First-principles data

When N$_2$H$_4$* dissociation to NH$_2$NH* + H* at the (110) surface of molybdenum is calculated with RPBE//rev-vdW-DF2 (remark: not checked against measurements), the reaction energy (each species adsorbed separately) is -1.12 eV.